Calculated properties

ordered Mg0.5Hg0.5S in Cm, #8, +2% (001) biaxial strain by PET-OMat-S (machine-learned potential) -> energy relative to the unstrained cell 3.871 meV/atom, mean in-plane stress, positive in tension 1.216 GPa
NaTaI6 in C2/m, +2% biaxial strain in the (010) plane, other dimensions held by PET-MAD-S 1.6+D3(BJ) (machine-learned potential) -> energy relative to the unstrained cell 3.069 meV/atom, mean in-plane stress, positive in tension 0.606 GPa
ordered Zn4Al0.5Ga0.5 in C2/m, #12, -1.5% (001) biaxial strain by r2SCAN+D4 (remark: doubtful) -> energy relative to the unstrained cell 2.892 meV/atom
Pb5SnZnSe7 in R3m, #160, under uniaxial strain of +2% in the [0001] direction, other dimensions fixed by BEEF-vdW -> energy relative to the unstrained cell 0.763 meV/atom, uniaxial stress, positive in tension 0.460 GPa
Pb3Be3S2Se4 in Cm, #8, under uniaxial strain of +1.5% in the [010] direction by PET-OMAD-S (machine-learned potential) -> energy relative to the unstrained cell 0.938 meV/atom, uniaxial stress, positive in tension 0.837 GPa
A15 Cr3Ge, -4.5% biaxial strain in (111), no Poisson relaxation by DFT (PBEsol) -> energy relative to the unstrained cell 103.1 meV/atom, mean in-plane stress, positive in tension -33.97 GPa
Cs2InBiI6 in Fm-3m, #225, -3% (111) biaxial strain by r2SCAN meta-GGA -> energy relative to the unstrained cell 4.700 meV/atom, mean in-plane stress, positive in tension -0.494 GPa
SrRu2O6 in P-31m, #162, +1.5% biaxial strain in (11-20), no Poisson relaxation by r2SCAN meta-GGA -> energy relative to the unstrained cell 3.593 meV/atom, mean in-plane stress, positive in tension 3.118 GPa
ZnSnSCl2 in Cmcm, #63, under uniaxial strain of +1.6% in the [001] direction, other dimensions fixed by r2SCAN+rVV10 -> energy relative to the unstrained cell 0.767 meV/atom, uniaxial stress, positive in tension 0.870 GPa
calcium tetraborate (CaB4O7) in Cmcm, #63, +3.6% (001) biaxial strain by SevenNet-0 (machine-learned potential) -> energy relative to the unstrained cell 20.44 meV/atom, mean in-plane stress, positive in tension 8.431 GPa
Zn4Hg3Se3Te4 in R3m, #160, +2% biaxial strain in (0001), no Poisson relaxation by Stillinger-Weber (force field) -> energy relative to the unstrained cell 7.662 meV/atom, mean in-plane stress, positive in tension 2.137 GPa
tiemannite (mercury selenide), sheared by +1.2% between the [110] and [001] axes by DFT (PBEsol) -> energy relative to the unstrained cell 0.272 meV/atom, shear stress 0.260 GPa